Calculated properties

According to CCSD(T)//ωB97X-D3(BJ), the gas-phase dissociative electron attachment e⁻ + GaMe(NEt2) → GaMe + NEt2⁻ (remark: not checked against measurements) has a thermodynamic threshold (T = 0 K) of 0.86 eV.
According to ωB97M-V//ωB97X-D3(BJ), the gas-phase dissociative electron attachment e⁻ + WCl5(OSiMe3) → WCl4(OSiMe3)⁻ + Cl (remark: not checked against measurements; far from the other functionals) has a thermodynamic threshold (T = 0 K) of -0.90 eV.
According to B2GP-PLYP-D3(BJ)//ωB97X-D3(BJ), the gas-phase dissociative ionization e⁻ + BCl2(NC4H8) → BCl(NC4H8) + Cl⁺ + 2 e⁻ (ligand: pyrrolidino) (remark: not checked against measurements) has a thermodynamic threshold (T = 0 K) of 18.03 eV.
According to PBE0-D3(BJ)//ωB97X-D3(BJ), the gas-phase dissociative electron attachment e⁻ + V(NtBu)I3 → V(NtBu)I2⁻ + I (remark: not checked against measurements; the double hybrid and the other functionals disagree) has a thermodynamic threshold (T = 0 K) of -0.40 eV.
At the r2SCAN-D4//ωB97X-D3(BJ) level, the gas-phase dissociative electron attachment e⁻ + BMe3(SMe2) → BMe2(SMe2) + CH3⁻ (remark: not checked against measurements) shows a thermodynamic threshold (T = 0 K) of 3.48 eV.
At the r2SCAN-D4//ωB97X-D3(BJ) level, the gas-phase dissociative ionization e⁻ + CrCpF → CrF⁺ + Cp + 2 e⁻ (remark: not checked against measurements) shows a thermodynamic threshold (T = 0 K) of 11.34 eV.
According to CCSD(T)//ωB97X-D3(BJ), the gas-phase dissociative ionization e⁻ + Te(NH2)(NEt2) → Te(NH2)⁺ + NEt2 + 2 e⁻ (remark: not checked against measurements; a ground state's spin is unsure) has a thermodynamic threshold (T = 0 K) of 10.04 eV.
According to PBE0-D3(BJ)//ωB97X-D3(BJ), the gas-phase dissociative electron attachment e⁻ + CrO2H(NMe2) → CrO2(NMe2) + H⁻ (remark: not checked against measurements; the double hybrid and the other functionals disagree) has a thermodynamic threshold (T = 0 K) of 1.58 eV.